compound & system & functional & e²qQ/h for ⁶⁹Ga [MHz] & Voronoi spin population of the atom [electrons] \\
\hline
hexagonal gallium nitride & complex of an interstitial Be atom and Li incorporated on the Ga sublattice, charge +1, spin 1/2, about Cs symmetry, nucleus: Ga with 4 N at 1.93 to 1.95 Å, 1.95 Å from the atom with the most spin, mean of 2 alike & PBEsol on HSE06 geometries & 10.3 & -0.002 \\